Simulation summary

Calculations on Al5CuNi2 (P2) with r2SCAN yield a DOS near EF (about ±0.4 eV) of 0.284 states/eV per atom.